Task: estimate the r2SCAN result for TlPtF6 in R-3, No. 148.
Answer: net moment 0.00 μB per atom

Q: What does r2SCAN+rVV10 give for CsNaThI6 in P-31c, No. 163?
A: The mean Bader charge (Cs) is 0.84 e, the mean Bader charge (Na) is 0.87 e, the mean Bader charge (Th) is 2.27 e and the mean Bader charge (I) is -0.66 e.

Task: estimate the r2SCAN result for Eu2CdTl in Fm-3m, No. 225.
Answer: unscreened plasma energy of free electrons 3.15 eV, lowest plasmon 8.14 eV, plasmonic quality −ε1/ε2 at 633 nm 0.04, sunlight absorbed by an opaque piece 40 %, daylight through a 10 nm film 25 % and mean interband ε2 from 800 to 2500 nm 31

Task: estimate the HSE06 result for ordered HgTe0.5S0.5 in P-4m2, No. 115.
Answer: theoretical band gap with spin-orbit coupling 0.00 eV

Q: What does r2SCAN+U give for Na2GaMoF8 in Cmmm, No. 65?
A: The electron density of states mass is 0.58 m_e, the effective density of conduction states at 300 K is 1.1e+19 per cm³, the distance to the next conduction band of its spin is 1.12 eV, the distance to the conduction bottom of the other spin is 0.26 eV, the hole mass is 17 m_e and the hole density of states mass is 12 m_e.

Task: estimate the r2SCAN result for La10Sn3Ge3 in P-62m.
Answer: energy of formation -0.81 eV per atom

Task: estimate the r2SCAN result for ZrTa3Ni2 in Fmm2, No. 42.
Answer: mean Bader charge (Zr) 1.26 e, mean Bader charge (Ta) 0.42 e and mean Bader charge (Ni) -1.27 e

Q: What does r2SCAN give for Ca5P8 in C2/m, No. 12?
A: The distance to the next valence band is 0.21 eV.

Q: What does r2SCAN give for RuZn2 in I41/amd?
A: The field gradient Vzz (Ru) is 2.37 ×10²¹ V/m², the field gradient's asymmetry (Ru) is 0.60, the quadrupole coupling size (Ru) is 26.4 MHz and the highest NQR line (Ru) is 7.45 MHz.

Q: What does r2SCAN+rVV10 give for Ag2InAsTe4 in I-4, No. 82 (remark: elastically unstable)?
A: The elastic constant (C16) is -0.9 GPa.

Q: What does r2SCAN shifted to the HSE06 gap give for Ca2AlNbO6 in I4/m?
A: The refractive index at 589 nm (across c) is 2.08 and the refractive index at 589 nm (along c) is 2.10.

Task: estimate the r2SCAN result for Nb2Ru5AlSi2 in P4/mbm, No. 127.
Answer: electrons per atom (filled shells, Si 3p) 2.6 and band centre from the Fermi level (filled shells, Si 3p) -4.94 eV